r²SCAN+rVV10 gives a free-standing (-101) film of 8 cation layers cut from monoclinic (P21/c) ZrO2 (2×1 cell, bare) (remark: not checked against measurements) a polar displacement of the cations relative to the anions in the film's middle (in-plane magnitude) of 0.040 Å and a polar displacement of the cations relative to the anions in the film's middle (out-of-plane magnitude) of 0.000 Å. PBEsol ΔSCF on r²SCAN+rVV10 geometries predicts that a Ru atom (bonded to 4 O) of intact adsorbed RuO4 on (2×2) phase of fcc-site O on Ir(111) at 1/4 ML coverage (coverage 0.98 per nm²) (remark: its lab check passed, but had no case like this; its calibration, in a metal, may not carry over; a bond of the surface opens; less sure for a transition metal in a compound) has a core-level Ru 3d5/2 binding energy (from the Fermi level, calibrated to one measured line) of 282.23 eV. r²SCAN+rVV10 gives one Hf atom on free-standing graphene with a six-atom hole (one ring) (remark: this method missed its lab check) a binding energy (at its deepest site, against the free atom, positive if bound) of 10.25 eV, an energy relative to bulk Hf (at its deepest site) of -3.56 eV and an energy relative to an adatom on the pristine sheet (at its deepest site) of -8.61 eV. BEEF-vdW on rescaled rev-vdW-DF2 geometries gives Ti(0001) with one top-layer Ti atom replaced by Hf (remark: the same calculation in rev-vdW-DF2 missed its lab check on pure metals; magnetic, but relaxed without spin; reference state: magnetic, but relaxed without spin) a segregation energy (from the like site 4.5 Å deep, negative if this site is favored) of -0.09 eV. harmonic transition-state theory on RPBE//rev-vdW-DF2 gives CCHCC* → CHC* + C2* on W(110) a log10 of the forward rate constant in s⁻¹ (200 °C) of 9.7, a log10 of the forward rate constant in s⁻¹ (300 °C) of 10.2, a log10 of the forward rate constant in s⁻¹ (400 °C) of 10.6 and a log10 of the backward rate constant in s⁻¹ (300 °C, per site at unit coverages) of -1.4. r²SCAN with HSE06 band edges predicts that Li<sub>Zn</sub> in IGZO (No. 160) (in the growth that favours it most, with chemical potentials relative to the elements of -2.91 eV for Li and -2.18 eV for Zn) (remark: not checked against measurements) has a formation energy with Fermi level at valence band top (charge +2) of 1.07 eV, a formation energy with Fermi level at valence band top (charge -1) of 2.99 eV and a formation energy with Fermi level in mid gap of 1.48 eV. ωB97M-V/SMD//B3LYP-D4 predicts that the breaking of the Si-O bond in a cluster model of SiO<sub>2</sub>, SiF<sub>3</sub>-OSi(OH)F<sub>2</sub>, on reaction with HF<sub>2</sub>⁻ in the aqueous phase (3 further explicit waters, etchant at 1 mol/L, associative path) (remark: this method missed its lab check) has a Gibbs energy of the product complex relative to the separated reactants (25 °C) of -67.0 kJ/mol. r²SCAN+rVV10 predicts that one Se atom on free-standing graphene with a six-atom hole (one ring) (where it lands) has a size of the largest atomic moment that opposes the main one (in its PAW sphere) of 0.57 μB and a size of the largest atomic moment (in its PAW sphere) of 0.57 μB. DFT (r2SCAN) predicts that an O atom (bonded to 1 In, 1 Ga and 1 Zn at 1.82 to 2.09 Å) in amorphous phase of In-Ga-Zn-O with 2:2:1 cation stoichiometry (defect-free, quenched sample 5) (remark: such values missed their lab check; a learned potential made the glass) has a quadrupole coupling C_Q of ¹⁷O of 5.09 MHz and a field-gradient asymmetry η of 0.29. rev-vdW-DF2//r²SCAN+rVV10 predicts that the etch step (*N)2(*NH)SiF + HCl(g) → (*N)2SiClF···*NH2 (HCl adding across the Si-N back bond (to *NH)) on β-Si3N4(0001) with 6.0 OH and 6.0 NH per nm² (1.50 nm² cell) (remark: r2SCAN+rVV10 missed its lab check on barriers; the surface is metastable, as it has a lower form) has an activation barrier (from the adsorbed state) of 1.02 eV, a transition-state energy (relative to the separated reactants) of 0.79 eV, a reverse barrier (from an intermediate) of 0.26 eV and an overall barrier (largest rise from any state to a later one) of 1.02 eV. PBE0-D3(BJ)//ωB97X-D3(BJ) predicts that the gas-phase dissociative electron attachment e⁻ + Hf(NEt2)4 → Hf(NEt2)3 + NEt2⁻ (remark: not checked against measurements) has a thermochemical threshold energy at 0 K of 3.34 eV. transition-state theory on r²SCAN+rVV10 predicts that the reaction Hf(NEtMe)4 → C12H31HfN4* + H* (by C-H scission; Hf(NEtMe)4 = tetrakis(ethylmethylamido)hafnium) at a full inhibitor layer of butanethiol (bound by BuSH → C4H9S* + ½ H2; 5.7 per nm²), less one molecule per cell, on bare Ru(0001) (1.57 nm² cell, gas at 10 Pa) (remark: not checked against measurements; assumes that the H is carried off; with estimated vibrations) has a log10 of the net rate per site in s⁻¹, ignoring competing reactions (150 °C) of -18.4, a log10 of the net rate per site in s⁻¹, ignoring competing reactions (250 °C) of -16.3 and a log10 of the net rate per site in s⁻¹, ignoring competing reactions (350 °C) of -14.7. rev-vdW-DF2 predicts that Ni(111) slab with an Al(CH<sub>3</sub>) adsorbate layer (0.85 nm² cell) has a work function (1.2 per nm²) of 4.85 eV, a mean Bader charge per adsorbate (1.2 per nm²) of 1.15 e, a work function (3.5 per nm²) of 4.48 eV, a mean Bader charge per adsorbate (3.5 per nm²) of 1.14 e, a work function (4.7 per nm²) of 4.39 eV and a mean Bader charge per adsorbate (4.7 per nm²) of 1.13 e. RPBE//rev-vdW-DF2 gives SiF3 adsorbed on Si-terminated CoSi2(111) (remark: the same calculation in rev-vdW-DF2 missed its lab check) a formation energy (against HF(g), SiH4(g) and H2(g)) of -3.85 eV. B3LYP-D4/C-PCM gives the second transition state in the aqueous cleavage of the Si-H bond of Si(OH)-H on an edge of a ten-atom cage cut from silicon and capped with H, as on a (100) face (a cluster model of silicon) by OH⁻ (3 further explicit waters, etchant at 1 mol/L, associative path; at this point: Si-H breaks and 2 H transfers) a Si-H distance (bond to the leaving group) of 2.465 Å and a magnitude of the imaginary frequency of 322 cm-1. B2GP-PLYP-D3(BJ)//ωB97X-D3(BJ) predicts that the gas-phase dissociative ionization e⁻ + GeFBr3 → GeFBr2 + Br⁺ + 2 e⁻ (remark: not checked against measurements) has a thermochemical threshold energy at 0 K of 14.84 eV. r²SCAN on HSE06 geometries predicts that v<sub>Mg</sub> in rocksalt magnesium monoxide (charge +1, spin 3/2, about C2v symmetry, nucleus: O with 6 Mg at 2.07 to 2.14 Å, 2.94 Å from the atom with the most spin, mean of 8 alike) (remark: HSE06, which gave the structure, may spread the hole too far; in a test radical the isotropic part was over 25% off the all-electron value) has an isotropic ¹⁷O hyperfine coupling a of -1.27 MHz and an axial ¹⁷O hyperfine coupling b (A∥ = a + 2b) of -1.99 MHz. RPBE gives Rh self-diffusion along the coincidence interface of Rh(111) with O-terminated α-quartz SiO2(0001) (matched at 13:4 surface cells, rotated by 13.9°, SiO2 strained by -1.5% and -1.5%) (remark: the same calculation in r2SCAN missed its lab check; an idealized interface) a formation energy of the Rh vacancy of 0.14 eV. HSE06+D3(BJ)//r²SCAN+rVV10 gives molybdenum cluster (n = 4) on a bare GaN(10-10) substrate (unreacted with the surface) (remark: the same calculation in r2SCAN+rVV10 missed its lab check; rests on an intact structure that is metastable against reacting with the surface; the program warned about an electronic state) an energy of the heaped or upright form less the flat-lying form of 0.63 eV. LAK on r²SCAN geometries predicts that In-doped SiGe (F-43m, 6.25% of Ge sites substituted, 1.5×10²¹ cm⁻³) (ordered alloy, periodic array of neutral dopants, at the undoped r2SCAN lattice, no spin-orbit coupling) (remark: not checked against measurements) has a Fermi level below the valence band edge (undoped host with as many holes in jellium) of 0.440 eV. RPBE//r²SCAN+rVV10 gives the reaction Mo(C6H6)2 → Mo(C6H6)* + C6H6* on clean Co(0001) (0.84 nm² cell) (remark: not checked against measurements; a structure isn't fully relaxed) a reaction energy (from the separated reactants to the adsorbed products, with the surface annealed) of 0.04 eV. DFT-PBEsol predicts that Ce-doped monoclinic HfO<sub>2</sub> (P21/c) with 12.5% of the cations substituted and the dopants clustered on neighboring sites (stress-free, Hf28Ce4O64 cell) (remark: not checked against measurements) has a mean optical permittivity of 5.26. DFT (r2SCAN) predicts that a freestanding NW (wire axis ∥ [110], D = 1.52 nm) of gold (No. 225) (30 atoms per repeat, 300 K, current along the wire) (remark: not checked against measurements) has a ballistic conductance (Fermi level shifted by -0.2 eV) of 21.9 G₀, a ballistic conductance (Fermi level shifted by -0.1 eV) of 22.4 G₀, a ballistic conductance (Fermi level shifted by +0.1 eV) of 22.1 G₀ and a ballistic conductance (Fermi level shifted by +0.2 eV) of 22.0 G₀. B3LYP-D4/C-PCM gives the third transition state in the aqueous cleavage of the Si-O bond of SiF3-OSiH3 (a cluster model of SiO2) by HO2⁻ (keeping its O-O bond) (3 further explicit waters, etchant at 1 mol/L, associative path; at this point: 3 H transfers) a Si-O distance (bond to the leaving group) of 1.752 Å and a magnitude of the imaginary frequency of 730 cm-1.